dissociation of [Ta(C6H5O7)(OH)3]⁻ into [TaO(C6H5O7)(OH)2]²⁻ and H⁺ in water, ligand, in any protonation state: citrate
functional: ωB97M-V/C-PCM//B3LYP-D4 with no outer waters and a literature proton hydration energy
remark: the same calculation in ωB97M-V/SMD missed its lab check
ionisation constant pKa at 25 °C: 7.2

dissociation of aqueous [Mn(SO4)(H2O)5] into H⁺ and [Mn(SO4)(OH)(H2O)4]⁻, ligand, in any protonation state: sulfate
functional: LC-ωPBE-D3(BJ)/SMD//B3LYP-D4 with no outer waters and a literature proton hydration energy
remark: the same calculation in ωB97M-V/SMD missed its lab check; the method's mean absolute error on like measurements is 4.1 log units
ionisation constant pKa at 25 °C: 15.1